a-Ti0.6Ga0.4O1.31N0.33 in contact with 4H-SiC was studied in r2SCAN with hybrid band edges (remark: a learned potential made the glass; this method failed a lab check: barrier for electrons), where its ΔE_c (insulator relative to the semiconductor) equals -0.319 eV.
Pd3Sn on AlGaN2(0001) was studied in r2SCAN with HSE06 band edges (remark: this method failed its lab check), where its Φ_Bn equals 1.94 eV and its Φ_Bp equals 2.25 eV.
BeTe(110) contacted by Bi(0001) was studied in r2SCAN+rVV10 with HSE06 band edges (remark: this method failed a lab check: a barrier's change between two metals on one substrate), where its Φ_Bn equals 1.26 eV and its Φ_Bp equals 1.12 eV.
amorphous Mg2Sc2O5 on 4H-SiC was studied in r2SCAN with hybrid band edges (remark: a learned potential made the glass; this method failed a lab check: barrier for electrons), where its ΔE_c (insulator relative to the semiconductor) equals 0.467 eV.
Within r2SCAN with HSE06 band edges, Mo3Si on Si(111), with segregated Hf (remark: this method failed its lab check) is found to have a Φ_Bn of 0.07 eV and a Φ_Bp of 1.05 eV.
Within r2SCAN+rVV10 with HSE06 band edges, V2MoO8(010) contacted by Al(110) (remark: this method failed a lab check: a barrier's change between two metals on one substrate) is found to have a Φ_Bn of -0.19 eV and a Φ_Bp of 2.14 eV.
AlInAs2(100) [zincblende (110)] contacted by β-W(110) was studied in r2SCAN+rVV10 with HSE06 band edges (remark: this method failed a lab check: a barrier's change between two metals on one substrate), where its Φ_Bn equals 0.52 eV and its Φ_Bp equals 0.88 eV.
Within r2SCAN+rVV10 with HSE06 band edges, a Cu(111) coating on Sn-terminated CaSnO3(010) (orthorhombic perovskite type) is found to have a Φ_Bn of 1.35 eV.
Within r2SCAN+rVV10 with HSE06 band edges, the Ti(10-10)/monolayer SnO junction (remark: the sheet didn't stay whole; this method failed a lab check: a barrier's change between two contacts, against spectra) is found to have a Φ_Bn of 2.017 eV and a Φ_Bp of 1.971 eV.
Within r2SCAN+rVV10 with HSE06 band edges, Ag4SiO4(101) contacted by TiRe(111) (remark: this method failed a lab check: a barrier's change between two metals on one substrate) is found to have a Φ_Bn of 0.78 eV and a Φ_Bp of 1.02 eV.
Within r2SCAN+rVV10 with HSE06 band edges, trigonal GeO2(10-10) contacted by Sc2C(0001) (remark: this method failed a lab check: a barrier's change between two metals on one substrate) is found to have a Φ_Bn of 0.23 eV and a Φ_Bp of 5.20 eV.
Within r2SCAN with HSE06 band edges, TaSn2 on GaN(0001) (remark: this method failed its lab check) is found to have a Φ_Bn of 0.35 eV and a Φ_Bp of 2.80 eV.